DFT results

* nickel trifluoride (NiF3) in No. 221: optB88-vdW density of states within about 0.2 eV of the Fermi level 1.167 states/eV per atom, mean Fermi velocity 1.932 10⁵ m/s, spin polarisation near the Fermi level -69.67 %, largest spin moment on one atom 0.432 μB
* Pt5Cd in Cmmm: PBEsol density of states within about 0.2 eV of the Fermi level 0.941 states/eV per atom, shear modulus (Hill average) 72.11 GPa, Young's modulus (Hill average) 196.9 GPa, Poisson's ratio (Hill average) 0.365, longitudinal speed of sound in a polycrystal 4.179 km/s, transverse speed of sound in a polycrystal 1.926 km/s